Computed values

With DFT-PBEsol, we obtain for a Ni_Pt center (next to 2 Cu and 10 Pt) in tetragonal Pt8Cu (space group I4/mmm) (doped with 6.25% nickel) a DOS near EF (about ±0.4 eV) of 1.349 states/eV per atom, a spin polarization ratio near the Fermi energy of -5.31 %, a total spin magnetic moment of the cell of 0.840 μ_B and a maximum local spin moment of 0.479 μ_B.
With hybrid DFT (HSE06), we obtain for a Mg_Ni center in tetragonal ZrNi2Si2 (space group I4/mmm) (site fraction 1/10) a DOS near EF (about ±0.4 eV) of 0.334 states/eV per atom.
With hybrid DFT (HSE06), we obtain for a Bi_Te center (site 1 of 4) in hexagonal NbWMo2Te8 (space group P-6m2) (site fraction 1/32) (remark: doubtful: the cells may differ in a second way, such as a distortion that only some of them made, so their differences needn't come from the stated change) a DOS near EF (about ±0.4 eV) of 0.300 states/eV per atom.
With rev-vdW-DF2, we obtain for a Pb_Sn center in tetragonal NbMoSn4 (space group I4/mcm) (site fraction 1/16) a DOS near EF (about ±0.4 eV) of 0.599 states/eV per atom.
Calculations on a neutral V_Si center in tetragonal CaRuFeSi2 (space group I-4m2) (periodic cell with 25 atoms) with DFT (r2SCAN) (remark: doubtful: the cells may be in different spin or electronic states, so their differences needn't come from the stated change) yield a DOS near EF (about ±0.4 eV) of 0.571 states/eV per atom.
With vdW-DF-cx, we obtain for a neutral O_i center in orthorhombic TaNb2WSe8 (space group Pmm2) (periodic cell with 24 atoms) (remark: doubtful: the cells may differ in a second way, such as a distortion that only some of them made, so their differences needn't come from the stated change) a DOS near EF (about ±0.4 eV) of 0.444 states/eV per atom.
With OFR2, we obtain for Ti substituting for Ta in TaIr2 (space group Pnma) (1 in 8) a DOS near EF (about ±0.4 eV) of 0.565 states/eV per atom.
Calculations on a S_C center (next to 6 Ti) in rhombohedral Ti3NbC2N2 (space group R3m) (site fraction 1/8) with r2SCAN+D3(BJ)-ATM+SOC yield a DOS near EF (about ±0.4 eV) of 0.356 states/eV per atom.
Calculations on a Pt_Pd center (site 2 of 3) in monoclinic NbPd5 (space group C2/m) (doped with 5% platinum) with rev-vdW-DF2 yield a DOS near EF (about ±0.4 eV) of 0.803 states/eV per atom.
With hybrid DFT (HSE06), we obtain for a C_B center in cubic Co21Ga2B6 (space group Fm-3m) (site fraction 1/6) (remark: doubtful: the cells may be in different spin or electronic states, so their differences needn't come from the stated change) a DOS near EF (about ±0.4 eV) of 0.290 states/eV per atom, a spin polarization ratio near the Fermi energy of -14.20 %, a total spin magnetic moment of the cell of 31.07 μ_B and a maximum local spin moment of 2.150 μ_B.
With MS0, we obtain for A15 Mo3Pt (space group Pm-3n) a DOS near EF (about ±0.4 eV) of 0.998 states/eV per atom.
Calculations on a P_C center in tetragonal Ti2VCN2 (space group I4mm) (site fraction 1/5) with hybrid DFT (HSE06) yield a DOS near EF (about ±0.4 eV) of 0.370 states/eV per atom.
Calculations on triclinic Hf4Co2SnSb (space group P-1) with mBEEF yield a DOS near EF (about ±0.4 eV) of 0.716 states/eV per atom.
With rVV10, we obtain for Zn substituting for Ta in TaS2 (space group R-3m) (12.5% Zn) (remark: doubtful) a DOS near EF (about ±0.4 eV) of 0.388 states/eV per atom.
Calculations on a neutral O_i center in trigonal Hf5TaC2 (space group P3m1) (periodic cell with 32 atoms) with r2SCAN-L yield a DOS near EF (about ±0.4 eV) of 0.635 states/eV per atom.
With GAM, we obtain for monoclinic Ag6ZnGa5 (space group C2/m) a DOS near EF (about ±0.4 eV) of 0.309 states/eV per atom.